Calculated properties

Formula	Case	Functional	Remark	ΔG_r (T = 25 °C, p_i = 1 bar for every gas) [eV]	ΔG_r (T = 400 °C, p_i = 1 bar for every gas) [eV]	ΔG_r (T = 900 °C, p_i = 1 bar for every gas) [eV]
amorphous MgSiO3 network	reaction Si-O + HCl → Si-Cl + H-O of one molecule with one Si-O bond, at one typical 1.62 Å bond of the attacked SiO4 unit, leaving O shared by 1 Si and 2 Mg, its other bonds at 97° and 129° to this one	r2SCAN+rVV10	this method missed its lab check on reaction energies; a learned potential made the glass; other bonds change too; the search is unsure in glasses with a metal; the molecule splits at another bond first	2.87	3.48	4.28
a-SiOC (9 at.% C, H-free, Si42C10O64 supercell)	reaction Si-C + HCl → Si-Cl + H-C of one molecule with one Si-C bond, Si–C 1.89 Å, one bond taken as typical, target Si linked to 3 O and 1 C, outgoing C linked to 4 Si at 107°/114°/117° to the bond	r2SCAN+rVV10	this method missed its lab check on reaction energies; the glass is a bond-switching model	2.41	3.03	3.84
amorphous Nb2O5 network	reaction Nb-O + H2 → Nb-H + H-O of one molecule with one Nb-O bond, for one 3.99 Å Nb–O bond chosen for its low-energy transition state, attacked Nb coordinated by 6 O, leaving O by 2 Nb, Nb–O–Nb angles 55° and 167° to that bond	r2SCAN+rVV10	this method missed its lab check on reaction energies; a learned potential made the glass; other bonds change too; the search is unsure in glasses with a metal; reducing the cations instead may be far more favourable; the attacked bond doesn't fully break; counted from a lower form of the glass	0.79	1.27	1.90
porous carbon-doped oxide (SiCOH) with a methyl-to-silicon ratio of 2:3 (Si27C18O45H54 supercell)	reaction Si-O + H2S → Si-SH + H-O of one molecule with one Si-O bond, for cleavage of one 1.61 Å bond selected for a low transition-state energy, where the attacked Si has 4 O neighbors and the departing O has 2 Si neighbors, with an Si–O–Si angle of 146°	r2SCAN+rVV10	this method missed its lab check on reaction energies; the glass is a bond-switching model	1.24	1.82	2.54
amorphous La2O3 network	reaction La-O + NH3 → La-NH2 + H-O of one molecule with one La-O bond, one typical site: 2.46 Å bond, attacked La with 7 O neighbors, leaving O with 4 La neighbors, angles to the bond 104°, 106° and 135°	r2SCAN+rVV10	this method missed its lab check on reaction energies; a learned potential made the glass; other bonds change too; the search is unsure in glasses with a metal; the attacked bond doesn't fully break; includes a lasting rearrangement of the glass	0.73	1.33	2.06
sp²-bonded amorphous phase of BN	reaction B-N + HCl → B-Cl + H-N of one molecule with one B-N bond, one typical bond, r = 1.46 Å, θ(B–N–B) = 121°/129° to it, nearest neighbors of attacked B: 3 N, of leaving N: 3 B	r2SCAN+rVV10	this method missed its lab check on reaction energies; the glass is a bond-switching model; the molecule splits at another bond first	0.71	1.31	2.09
amorphous Sc2O3 network	reaction Sc-O + HF → Sc-F + H-O of one molecule with one Sc-O bond, low-product bond of 2.11 Å, the attacked Sc in 6-fold O coordination, the leaving O in 4-fold Sc coordination at 101°, 104° and 113° to the bond	r2SCAN+rVV10	this method missed its lab check on reaction energies; a learned potential made the glass; other bonds change too; the search is unsure in glasses with a metal; the molecule falls apart with no barrier; the attacked bond doesn't fully break	-1.48	-0.91	-0.17
organosilicate glass (SiCOH) with 25% of its bridges as Si-CH2-Si (Si32C16O48H32 model)	reaction Si-O + H2S → Si-SH + H-O of one molecule with one Si-O bond, site selected as typical, Si–O distance 1.62 Å, first shell of 4 O for the attacked Si and 2 Si for the leaving O, Si–O–Si = 136°	r2SCAN+rVV10	this method missed its lab check on reaction energies; the glass is a bond-switching model	2.00	2.64	3.44
hydrogenated amorphous silicon carbonitride (SiCN:H) with 21% H (modelled as Si46N32C26H28)	reaction Si-C + HCl → Si-Cl + H-C of one molecule with one Si-C bond, at one 1.92 Å bond picked as typical, with the attacked Si bonded to 1 H, 1 N and 2 C, and the leaving C to 4 Si at angles of 97°, 111° and 119° to the bond	r2SCAN+rVV10	this method missed its lab check on reaction energies; the glass is a bond-switching model; this glass's gap and easiest reactions may be those of defects; the molecule splits at another bond first	0.80	1.41	2.20
amorphous InGaZnO4	reaction In-O + HBr → In-Br + H-O of one molecule with one In-O bond, at one 2.08 Å bond picked as typical, with the attacked In bonded to 6 O, and the leaving O to 2 Ga and 2 In at angles of 104°, 122° and 131° to the bond	r2SCAN+rVV10	this method missed its lab check on reaction energies; a learned potential made the glass; other bonds change too; the search is unsure in glasses with a metal; the molecule falls apart with no barrier; the attacked bond doesn't fully break	2.10	2.71	3.52
H-containing amorphous SiOCN (11 at.% H, simulated as Si40O40N18C10H14)	reaction Si-C + HCl → Si-Cl + H-C of one molecule with one Si-C bond, typical Si–C bond (1.88 Å), Si coordinated by 2 O + 1 N + 1 C, leaving C coordinated by 4 Si, angles to the bond 105°, 111° and 122°	r2SCAN+rVV10	this method missed its lab check on reaction energies; the glass is a bond-switching model	1.13	1.75	2.56
amorphous GeSe network	reaction Ge-Se + H2 → Ge-H + H-Se of one molecule with one Ge-Se bond, site selected as typical, Ge–Se distance 2.52 Å, first shell of 3 Se for the attacked Ge and 2 Ge for the leaving Se, Ge–Se–Ge = 109°	r2SCAN+rVV10	this method missed its lab check on reaction energies; a learned potential made the glass; the attacked bond doesn't fully break; includes a lasting rearrangement of the glass	1.56	2.00	2.58
PSG with a 1:8 P:Si atomic ratio (modeled as Si32P4O74)	reaction P=O + H2 → P(H)-OH of one molecule with one P=O bond, for one 1.46 Å P=O bond chosen for a low-energy transition state, attacked P bonded to 4 O, double-bonded O to 1 P	r2SCAN+rVV10	this method missed its lab check on reaction energies; the glass is a bond-switching model	1.52	2.00	2.64
amorphous TiSi2O6 network	reaction Si-O + NH3 → Si-NH2 + H-O of one molecule with one Si-O bond, site selected as typical, Si–O distance 1.63 Å, first shell of 4 O for the attacked Si and 2 Si for the leaving O, Si–O–Si = 126°	r2SCAN+rVV10	this method missed its lab check on reaction energies; a learned potential made the glass; other bonds change too; the search is unsure in glasses with a metal; counted from a lower form of the glass	1.22	1.83	2.59
amorphous SrTiO3	reaction Sr-O + HCl → Sr-Cl + H-O of one molecule with one Sr-O bond, at one 2.48 Å bond picked for a low transition state, with the attacked Sr bonded to 7 O, and the leaving O to 1 Ti and 3 Sr at angles of 96°, 98° and 156° to the bond	r2SCAN+rVV10	this method missed its lab check on reaction energies; a learned potential made the glass; other bonds change too; the search is unsure in glasses with a metal; the molecule falls apart with no barrier; the attacked bond doesn't fully break	-1.34	-0.75	0.01
amorphous Zn2SiO4 network	reaction Si-O + H2 → Si-H + H-O of one molecule with one Si-O bond, at one typical 1.6 Å bond of the attacked SiO4 unit, leaving O shared by 1 Si and 2 Zn, its other bonds at 96° and 149° to this one	r2SCAN+rVV10	this method missed its lab check on reaction energies; a learned potential made the glass; other bonds change too; the search is unsure in glasses with a metal; reducing the cations instead may be far more favourable; the attacked bond doesn't fully break	1.63	2.12	2.78
amorphous SiO2 of low density	reaction Si-O + HCl → Si-Cl + H-O of one molecule with one Si-O bond, at one 1.62 Å bond picked for a low transition state, with the attacked Si bonded to 4 O, and the leaving O to 2 Si at an angle of 123° to the bond	r2SCAN+rVV10	this method missed its lab check on reaction energies; the glass is a bond-switching model; the attacked bond doesn't fully break	1.03	1.60	2.32
amorphous WO3 network	reaction W-O + HCl → W-Cl + H-O of one molecule with one W-O bond, site selected as typical, W–O distance 1.93 Å, first shell of 6 O for the attacked W and 2 W for the leaving O, W–O–W = 109°	r2SCAN+rVV10	this method missed its lab check on reaction energies; a learned potential made the glass; its cells are open ones, with large voids; the search is unsure in glasses with a metal; the attacked bond doesn't fully break	0.58	1.15	1.89
Si28B6P4O75 glass (a borophosphosilicate with Si, B and P in the atomic proportions 14:3:2)	reaction P-O + HCl → P-Cl + H-O of one molecule with one P-O bond, attack on P with 4 O ligands, at one bond of length 1.57 Å selected for a low TS, leaving O attached to 1 P and 1 Si at 151° relative to the bond	r2SCAN+rVV10	this method missed its lab check on reaction energies; the glass is a bond-switching model	0.38	0.96	1.71
amorphous As2Se3 network	reaction As-Se + H2 → As-H + H-Se of one molecule with one As-Se bond, at one 2.46 Å bond picked as typical, with the attacked As bonded to 3 Se, and the leaving Se to 1 Se and 1 As at an angle of 108° to the bond	r2SCAN+rVV10	this method missed its lab check on reaction energies; a learned potential made the glass	0.76	1.21	1.79
amorphous LaAlO3 network	reaction Al-O + H2O → Al-OH + H-O of one molecule with one Al-O bond, one reaction site chosen for a low transition state: 1.71 Å bond, attacked Al 4-fold coordinated by O, leaving O linked to 1 Al and 2 La, making angles of 128° and 130° with the bond	r2SCAN+rVV10	this method missed its lab check on reaction energies; a learned potential made the glass; other bonds change too; the search is unsure in glasses with a metal; the attacked bond doesn't fully break; includes a lasting rearrangement of the glass	-0.22	0.44	1.30
amorphous HfO2 network	reaction Hf-O + H2S → Hf-SH + H-O of one molecule with one Hf-O bond, one typical bond, r = 2.48 Å, θ(Hf–O–Hf) = 96°/138° to it, nearest neighbors of attacked Hf: 7 O, of leaving O: 3 Hf	r2SCAN+rVV10	this method missed its lab check on reaction energies; a learned potential made the glass; other bonds change too; the search is unsure in glasses with a metal; the molecule falls apart with no barrier; the attacked bond doesn't fully break; includes a lasting rearrangement of the glass	2.85	3.55	4.43
amorphous Y2O3	reaction Y-O + NH3 → Y-NH2 + H-O of one molecule with one Y-O bond, at one 2.21 Å bond picked as typical, with the attacked Y bonded to 6 O, and the leaving O to 4 Y at angles of 94°, 106° and 132° to the bond	r2SCAN+rVV10	this method missed its lab check on reaction energies; a learned potential made the glass; other bonds change too; the search is unsure in glasses with a metal; the attacked bond doesn't fully break; includes a lasting rearrangement of the glass	1.97	2.62	3.44